Calculated properties

Ti7Sn4 [C2/m] | SOGGA | electronic density of states near the Fermi level (within about 0.4 eV): 1.056 states/eV per atom
monoclinic Zr<sub>6</sub>ScHfSb<sub>4</sub>P<sub>4</sub> [Cm] | HSE06 hybrid DFT (remark: doubtful: it includes the strain energy of another functional's geometry) | enthalpy of mixing ΔH<sub>mix</sub> from the P3m1 end members HfZr<sub>3</sub>Sb<sub>2</sub>P<sub>2</sub> and ScZr<sub>3</sub>Sb<sub>2</sub>P<sub>2</sub>: -3.049 meV/atom
tetragonal Ni<sub>3</sub>PdPtFe<sub>5</sub> [P4mm], (110) surface plane, 3.7 Å film | HSE06 hybrid DFT | net spin moment: 2.0 μ_B/atom
orthorhombic ZnCd<sub>5</sub>STe<sub>5</sub> [Pmm2] | HSE06 hybrid DFT | calculated maximum gap around the Fermi energy: 1.469 eV | calculated highest occupied to lowest unoccupied eigenvalue gap: 1.469 eV